{"formula": "rhombohedral ordered SnS0.5Se0.5", "sg": "R-3m", "xc": "hybrid DFT (HSE06)", "calculated E_g^dir [eV]": 0.148}